First-principles data

diamond (C), Ge_C-Vac_C associate, charge +1, spin 1/2, about C2h symmetry, nucleus: C with 3 C at 1.51 to 1.53 Å and 1 Ge at 2.02 Å, with the most spin, mean of 2 alike | hybrid DFT (HSE06) | principal ¹³C hyperfine coupling constant of smallest magnitude 58.3 MHz | A(¹³C) principal value (second largest in magnitude) 59.1 MHz | principal ¹³C hyperfine coupling constant of largest magnitude 139 MHz | core-polarization correction to the ¹³C Fermi-contact hyperfine coupling -30.3 MHz